1. Co2Ir [I4/mcm]: MS-PBEl N(E) within ~0.2 eV of E_F 0.920 states/eV per atom, spin polarization near the Fermi level -23.18 %, maximum local spin moment 1.887 Bohr magnetons
2. Cs2F6LiN [Fm-3m]: LDA effective mass of electrons 1.72 m_e
3. NiPd2Si4 [C2/m], under uniaxial strain of +0.8% in the [100] direction: HSE calculated band gap E_g 0.00 eV
4. CoNi2Li [P4/mmm], on the lattice of CoNi2Zn: PBEsol+DMFT largest lasting magnetic moment of any d shell in the paramagnetic regime 1.008 Bohr magnetons, largest instantaneous d-shell magnetic moment 1.646 Bohr magnetons, mass enhancement m*/m 2.412
5. GaBN2 [P-6m2]: DSH calculated band gap E_g 3.89 eV
6. Mo13Nb3 [Amm2], at 10 GPa: HSE calculated band gap E_g 0.00 eV
7. HfNV2 [Cmmm]: GGA-PBEsol lowest ω_opt(Γ) (< 0 if imaginary) 160.7 cm-1
8. NaO5PZr [C2/c]: DD-RSH-CAM calculated band gap E_g 7.94 eV